{"formula": "SnGe3(SeO3)8", "sg": "R-3, #148", "case": "(0001) surface", "xc": "r²SCAN+rVV10", "ionization potential [eV]": 8.53}
{"formula": "MgZn4S5", "sg": "I-4m2, #119", "xc": "r2SCAN", "net magnetic moment [μB per atom]": 0.00}
{"formula": "Zr7C3S6", "sg": "P-31m, #162", "xc": "r2SCAN", "shear modulus [GPa]": 87, "Young's modulus [GPa]": 210}
{"formula": "Mg7HfSn7GeF48", "sg": "R3, #146", "case": "gap: HSE06, wavelength: 589, thickness: 500", "xc": "r²SCAN with independent particles and HSE06's gap, at 589 nm", "refractive index at 589 nm, if that lies below the direct gap": 1.46, "birefringence at 589 nm, if that lies below the direct gap": 0.002}
{"formula": "rock-salt cadmium oxide", "xc": "r2SCAN", "density [g/cm³]": 8.18, "energy above competing phases [meV/atom]": -338, "cohesive energy [eV/atom]": 3.19, "experiment": "density = 8.15 g/cm³ (293 K, crystalline), cohesive energy = 147.5 kcal/mol, or 3.198 eV per atom (rock salt)"}
{"formula": "TaNi13Pd2Al4", "sg": "P4/m, #83", "xc": "r2SCAN", "shear modulus [GPa]": 94, "Young's modulus [GPa]": 244}
{"formula": "Be4WN4", "sg": "R3m, #160", "xc": "the study of doping limits (r²SCAN, against HSE06's band edges)", "p-type doping limit above the valence-band top [eV]": -0.06, "n-type doping limit below the conduction-band bottom [eV]": 1.49}
{"formula": "Ra2P2S6", "sg": "P21/c, #14", "case": "(110) surface", "xc": "r2SCAN", "surface energy [J/m²]": 0.21}